ordered Ge₀.₅SiSn₀.₅PbC₂ (space group No. 1) by r2SCANh → calculated band gap Eg 1.26 eV
Tl₃CuSb₂Te₂ (space group No. 115), same cell size and shape as CuIn₃Sb₂Te₂ by SOGGA → calculated band gap Eg 0.00 eV